HSE06 ΔSCF on r2SCAN geometries predicts that C on O's site next to F on O's site in α-Al2O3 (R-3c) (charge -3, atom: F with 2 Al at 1.78 to 1.89 Å and 2 O at 2.26 to 2.28 Å, part of the defect) (remark: such values missed their lab check, which had only other elements) has a ΔEB(F 1s) relative to F_O (q = +1) of -4.29 eV.

HSE predicts that the La_{Hf}-Zr_{Hf} associate in monoclinic hafnium dioxide (P2_1/c) (μ_tot(q = 0) = 1 μB, μ_tot(q = -1) = 0 μB) (remark: such barriers missed their lab check, and real ones can be far lower) has a classical thermal barrier for electron capture from the 1D configuration-coordinate model, starting charge state 0 of 1.42 eV.

HSE gives an As atom (bonded to 1 Al at 2.33 Å and 2 Ga at 2.38 to 2.41 Å; 3.8 Å from the defect's centre; 1.1 Å into the GaAs from the interface) at an As dangling bond (backed by two Ga) (charge -1; 0.5 Å into the GaAs from the interface) in a stack of Al2O3/GaAs(001) stack (As-terminated substrate) (remark: one small model of the interface) an IAO atomic charge of arsenic in the electronic ground state of -0.34 e.

r2SCAN+rVV10 predicts that the band of the bend of OH bonded to Hf and Si (mixed with the Si-O stretch of OH bonded to Si; bend of OH bonded to Si; the higher in wavenumber of 2 such; 2 modes per cell) at the reacting site before the step Hf-O-H* + InMe3 → Hf-O-InMe2* + CH4 (earlier: HfCl4 binds at O-H and loses Cl as HCl, then H2O replaces the grafted group's Cl with OH, releasing HCl (three times)) on alpha-cristobalite SiO2 (101) surface carrying 4.9 × 10¹⁴ single silanols/cm² (A_cell = 1.6 nm²) has a proportion of the band due to the named motion of 36 %.

harmonic transition-state theory on rev-vdW-DF2 gives the elementary step CH3CH2OH* → CH3CHOH* + H* on Mo(110) precovered with 2.3 cyclopentadienyl groups per nm² (lateral cell area: 1.75 nm²) (remark: this method missed its lab check on clean surfaces' barriers; any barrier to entering the layer is left out) a log10(reaction probability per collision from the gas) at 300 °C, site blocking by the layer ignored of -4.0.

rev-vdW-DF2 gives CHC(C)OH adsorbed on the Ir(100) surface a shortest C–Ir bond length between adsorbate and surface of 1.93 Å, an intramolecular C–C bond length of the adsorbed species of 1.43 Å, an adsorbate C–H bond length of 1.10 Å, an adsorbate C–O bond length of 1.33 Å and an adsorbate O–H bond length of 0.98 Å.

LAK on r2SCAN geometries gives an O atom (bonded to 2 Ga and 1 Zn; 3.86 Å from the defect) at an O vacancy (charge +2; the missing O was bonded to 2 Ga and 1 Zn; nearest metals Ga at 2.1 Å, Zn at 2.1 Å, Ga at 2.5 Å, Zn at 2.8 Å and Ga at 3.1 Å) in amorphous ternary oxide containing gallium and zinc in a mole ratio of 2 to 1 (remark: such values missed their lab check; a learned potential made the glass; includes a lasting rearrangement of the glass) a ¹⁷O quadrupolar coupling constant C_Q of 5.08 MHz.

G₀W₀@r2SCAN + r2SCAN+rVV10 relaxation energies predicts that a Sn_{Zn} center in MgZnSe2 (P-4m2) (ordered phase of the alloy) (remark: the host's gap may be too narrow; not converged with the cell's size; not checked against measurements) has an E(2+/+) - E_VBM of 1.53 eV and an E(+/0) - E_VBM of 1.88 eV.

PBEsol ΔSCF on HSE06 geometries gives an O atom (bonded to 1 H at 1.01 Å, 1 Al at 1.82 Å and 1 Zr at 2.41 Å; bonded to the added H; 1.0 Å into the amorphous Al2O3 from the interface) at interstitial H (charge +1; 1.8 Å into the amorphous Al2O3 from the interface) in a stack of non-crystalline ZrO2 layer over a non-crystalline Al2O3 underlayer (remark: atoms' shifts narrowly missed their lab check; one small model of the interface) an O 1s core-level shift (CLS) referenced to the same atom in the defect-free cell of 1.46 eV, an O 1s chemical shift due to initial-state effects, relative to the same atom in the defect-free system of 1.00 eV and a contribution of final-state screening to the oxygen 1s XPS shift compared with the same atom without the defect of 0.46 eV.

HSE06 ΔSCF predicts that an Al atom (bonded to 1 F at 1.73 Å and 3 O at 1.77 to 1.80 Å; bonded to the added F; 1.3 Å into the amorphous Al2O3 from the interface) at an O vacancy with added H and F (charge +2; 1.5 Å into the amorphous Al2O3 from the interface) in a stack of non-crystalline Al2O3 layer over a non-crystalline In3GaZn2O8 underlayer (remark: atoms' shifts narrowly missed their lab check; one small model of the interface; includes a wider rearrangement of the stack; the frozen core made Al's shifts 12% off in test molecules) has a ΔBE(Al 2p) vs. the interior mean of defect-free amorphous Al2O3 of 1.29 eV.

HSE06 ΔSCF predicts that a Ga atom (bonded to 3 N at 1.95 to 1.97 Å; 1.7 Å from the defect's centre; 0.6 Å into the Al0.25Ga0.75N from the interface at the metal face (0001) of Al0.25Ga0.75N) at an N vacancy (charge +1; 1.2 Å into the amorphous Si3N4 from the interface at the metal face (0001) of Al0.25Ga0.75N) in a stack of Si3N4 on the polar faces of Al0.25Ga0.75N (remark: atoms' shifts narrowly missed their lab check; one small model of the interface) has a Ga 2p core-level shift (CLS) referenced to the same atom in the defect-free cell of 0.74 eV.

HSE predicts that the S_{N}-Vac_{N} associate in wurtzite gallium mononitride (charge +1, spin 1/2, about C1 symmetry, nucleus: N with 4 Ga at 1.93 to 1.95 Å, 1.93 Å from the atom with the most spin) has a nitrogen-14 hyperfine interaction tensor eigenvalue closest to zero of 21.6 MHz, a ¹⁴N HFC principal value Aii (second largest in magnitude) of 21.7 MHz, a largest-magnitude principal component of the nitrogen-14 hyperfine interaction of 30.4 MHz and a part of the ¹⁴N hyperfine constant a_iso due to core-electron spin polarization of -2.56 MHz.